Computed values

* NiAl (Pm-3m), (2 2 -1) facet, unreconstructed, vicinal to (110), most stable step-edge termination (PBEsol, mid-range chemical potentials), lowest-coordinated atom 7-fold Al, excess of 0.5 Al atoms per period relative to bulk plus terraces: RPBE on rescaled PBEsol geometries (remark: not checked against measurements) E_vac − EF 4.36 eV
* 3R-MoS2 (R3m), Ga on Mo's site, with the pure elements as reservoirs: hybrid DFT (HSE06) (remark: a hybrid suits this metal reservoir poorly; not checked against measurements) ΔHf (EF = E_VBM + Eg/2) 4.51 eV, equilibrium charge state for a mid-gap Fermi level -1 e, formation energy at the VBM for charge state 0 4.89 eV, formation energy at the VBM for charge state -1 5.18 eV, formation energy at the VBM for charge state -2 5.93 eV, formation energy at the VBM for charge state -3 7.14 eV
* BuSH adsorbed on bare C54-TiSi2(001), adsorbed as the whole molecule, 0.64 per square nanometre: r²SCAN+rVV10 (remark: the thin slab distorts; the surface is metastable, as it has a lower form) d_min(S_ads-Ti_surf) 2.57 Å, largest change in S-C bond length on adsorption 0.019 Å, largest change in C-H bond length on adsorption 0.014 Å
* amorphous InZnO_x (In/Zn = 1/1), O atom (bonded to 2 In and 2 Zn; 3.18 Å from the defect) at interstitial H (charge +1; as a hydroxyl; nearest metals Zn at 2.3 Å, Zn at 2.5 Å, In at 2.6 Å, Zn at 2.9 Å and In at 2.9 Å): LAK on r²SCAN geometries (remark: such values missed their lab check; a learned potential made the glass) oxygen-17 quadrupolar coupling C_Q -1.97 MHz
* amorphous HfO2 surface with an OH density of 6.7 nm⁻², (cyclopentadienyl)tris(dimethylamido)hafnium adsorbed on a full inhibitor layer of trimethoxy(propyl)silane (bound by Si(nPr)(OMe)3 + H* → SiC5H13O2* + CH4O; 2.5 per nm²), less one molecule per cell,, simulation cell cross-section 1.19 nm²: HSE06-D3(BJ)//r²SCAN+rVV10 (remark: not checked against measurements; one patch of a glass that a learned potential made) molecular ΔE_ads (negative for binding) -1.13 eV
* dissociation of adsorbed CH3CH2CH into adsorbed CH3CH2C and H on Rh(211): harmonic transition-state theory on RPBE//rev-vdW-DF2 base-10 logarithm of the forward reaction rate constant in s⁻¹ at 200 °C 10.1, base-10 logarithm of the forward reaction rate constant in s⁻¹ at 300 °C 10.6, base-10 logarithm of the forward reaction rate constant in s⁻¹ at 400 °C 10.9, log₁₀(k_−1/s⁻¹), reverse step, per site with θ = 1 for each reacting adsorbate, T = 300 °C 5.7
* the gas-phase reaction Rh(Me-amd)(C2H4)2 → Rh(C2H4)2 + Me-amd, Me-amd: N,N'-dimethylacetamidinato: CCSD(T)//PBE0-D3(BJ) (remark: not checked against measurements; the program warned about an electronic state) BDE_298 361.5 kJ mol⁻¹
* SiHCl3(a) → SiHCl2(a) + Cl(a) on the Si-terminated (112) face of the tetragonal polymorph of WSi2: optB88-vdW//rev-vdW-DF2 (remark: the same calculation in rev-vdW-DF2 missed its lab check) Ea from the adsorbed reactant 0.56 eV, apparent activation barrier, referenced to the gas-phase reactant 0.06 eV